Task: estimate the r2SCAN+rVV10 result for monoclinic Cl3FPb2 (C2/m, monoclinic).
Answer: electron effective mass m* 0.80 m_e

Q: What does r2SCAN give for Y3Fe4Al2 (P-1)?
A: The formation energy per atom is -0.17 eV/atom.

Q: What does r2SCAN give for CuAg3Zn4 (P4/mmm)?
A: The first-neighbor distance r(Cu–Zn) is 2.53 angstrom and the first-neighbor distance r(Ag–Zn) is 2.74 angstrom.

Q: What does r2SCAN give for orthorhombic CaCuGdSSe2 (Cmcm, orthorhombic)?
A: The formation energy per atom is -1.77 eV/atom.

Q: What does r2SCAN give for tetragonal AgFe3Pd12 (P4/mmm, tetragonal)?
A: The spontaneous magnetization is 0.70 T and the spin polarisation P(E_F) is -48 %.

Q: What does r2SCAN give for monoclinic Gd4N2S3 (C2/m, monoclinic)?
A: The first-neighbor distance r(Gd–N) is 2.16 angstrom and the first-neighbor distance r(Gd–S) is 2.76 angstrom.

Q: What does r2SCAN give for monoclinic BNa3O7PSb (P21/m, monoclinic)?
A: The E_hull is 51 meV per atom, the energy of cohesion is 4.90 eV/atom, the ρ_calc is 3.34 g/cm3 and the ΔE_f with SOC is -2.185 eV/atom.

Q: What does r2SCAN+rVV10 shifted to the HSE06 gap give for triclinic C14H8Cl2N2O4 (P-1, triclinic)?
A: The refractive index at 589 nm in a direction 35° from the a axis is 1.79, the index of refraction at 589 nm along a principal axis tilted 22° from b is 2.15 and the refractive index at 21° from [001] at a wavelength of 589 nm is 2.44.

Q: What does r2SCAN+rVV10 give for S4N2 (P42nm)?
A: The average Bader volume of N is 14.6 Å^3 and the average Bader volume of S is 21.8 Å^3.

Task: estimate the r2SCAN result for Ni5Ir (C2/m).
Answer: Ni 3d PDOS per atom integrated over occupied states 8.8, normalized first moment of the occupied Ni 3d projected density of states about E_F -2.38 eV, Ir 5d PDOS per atom integrated over occupied states 8.1 and normalized first moment of the occupied Ir 5d projected density of states about E_F -3.63 eV

Q: What does r2SCAN+rVV10 shifted to the HSE06 gap give for C13H12FNO4 (P-1)?
A: The direct absorption edge (α = 1 μm⁻¹) is 3.70 eV, the calculated offset of the absorption onset above the band gap is 0.11 eV, the direct absorption edge (α = 10 μm⁻¹) is 3.75 eV, the α_dir(589 nm) is 0.00 per μm and the η_max of an ideal 0.5 μm thick solar cell (direct transitions only) is 0.6 %.

Q: What does HSE06 give for monoclinic Cl9CuMg2Rb3 (C2/m, monoclinic)?
A: The calculated smallest direct gap is 2.33 eV.